Calculated properties

r²SCAN+D3(BJ) gives rock-salt MgSe (+3.6% uniaxial deformation along [001]) a strain energy of 8.356 meV per atom and a uniaxial normal stress (compression negative) of 3.497 GPa. DFT (PBEsol) gives ordered BaAl1.5In0.5O4 (P3, trigonal) an average ε_∞ of 3.282, a direction-averaged n(0) of 1.812 and an optical anisotropy Δn (n_e − n_o) of -0.026.